First-principles data

ZrO2:(La,Cl) in the polar Pca2₁ phase, 3.12% cation-site La and 1.56% anion-site Cl, σ = 0, Zr31LaO63Cl SQS (one configuration), lowest path found for P reversal of 32 f.u., no constraint on the path / r2SCAN+rVV10 (remark: the saddle is unconfirmed) / volume per cation at the transition state: 34.98 Å³ / theoretical Eg (at the transition state): 4.47 eV
Ti-doped polar orthorhombic Hf0.75Zr0.25O2 (Pca2₁) with Ti on 3.12% of cation sites, stress-free, one Hf23Zr8TiO64 SQS, homogeneous ferroelectric reversal, oxygen shifting across the cation planes via the Pbcm phase / r2SCAN+rVV10 / volume per cation at the transition state: 32.35 Å³ / theoretical Eg (at the transition state): 3.58 eV
zinc blende GaN with Li on 8.33% of the cation sites and Hf on 16.7% of the cation sites, stress-free, one quasi-random Ga36Hf8Li4N48 cell / r2SCAN+rVV10 / cell volume normalized per cation site: 23.88 Å³
antipolar orthorhombic (Pbca) ZrO2 with Sr on 6.25% of the cation sites and Mo on 6.25% of the cation sites, stress-free, one quasi-random Zr28Sr2Mo2O64 cell / r2SCAN+rVV10 / cell volume normalized per cation site: 34.06 Å³
wurtzite-type AlN with beryllium substituted on 16.7% and titanium on 16.7% of the cation sites, cell relaxed to zero stress, single Al32Be8Ti8N48 SQS, all units switched together via the layered hexagonal phase / r2SCAN+rVV10 / volume per cation at the transition state: 19.36 Å³ / lattice parameter ratio c/a of the transition-state structure: 1.289 / theoretical Eg (at the transition state): 0.58 eV
polar orthorhombic (Pca21) Hf0.25Zr0.75O2 with Ba on 3.12% of the cation sites and compensating vacancies on 1.56% of the O sites, stress-free, one quasi-random Zr24Hf7BaO63 cell, uniform polarization reversal with the polar and spacer layers swapping roles / r2SCAN+rVV10 / volume per cation at the transition state: 34.23 Å³ / theoretical Eg (at the transition state): 4.27 eV
polar o-phase (Pca21) ZrO2 containing uncompensated O vacancies at a site concentration of 3.12%, Zr32O62 supercell of a (111) film at -2% biaxial strain, uniform switching path through the tetragonal structure / r2SCAN+rVV10 / volume per cation at the transition state: 33.45 Å³ / theoretical Eg (at the transition state): 1.34 eV
HfO2:Sc (Pca2₁, 12.5% cation-site substitution, 3.12% of O sites vacant for charge balance), (001) film, in-plane biaxial strain +2%, a single quasi-random Hf28Sc4O62 configuration, best (lowest) unconstrained path found for reversing P in 32 f.u. / r2SCAN+rVV10 / volume per cation at the transition state: 34.06 Å³ / theoretical Eg (at the transition state): 4.21 eV
rock salt AlN with As on 8.33% of the anion sites, relaxed lattice, Al48N44As4 simulation cell / r2SCAN+rVV10 / cell volume normalized per cation site: 18.67 Å³
wurtzite AlN with 2.08% of the anions replaced by As, no applied stress, Al48N47As supercell, polarity inversion in 48 f.u. via the lowest-energy unconstrained route found / r2SCAN+rVV10 / volume per cation at the transition state: 21.51 Å³ / lattice parameter ratio c/a of the transition-state structure: 1.616 / theoretical Eg (at the transition state): 3.46 eV
polar orthorhombic (Pca21) Hf0.5Zr0.5O2 with Ba on 3.12% of the cation sites and W on 3.12% of the cation sites, stress-free, one quasi-random Hf15Zr15BaWO64 cell / r2SCAN+rVV10 / cell volume normalized per cation site: 34.01 Å³ / mean anion polar displacement (fluorite reference): 0.282 Å
cerium-doped ZrO2, antipolar orthorhombic phase (Pbca), dopant concentration 12.5% of cation sites, in-plane lattice fixed to the polar phase's (111) plane at -2% biaxial strain, most stable orientation of this phase, one Zr28Ce4O64 special quasirandom structure / r2SCAN+rVV10 / cell volume normalized per cation site: 33.97 Å³ / average in-plane stress (positive = tensile, negative = compressive): -6.6 GPa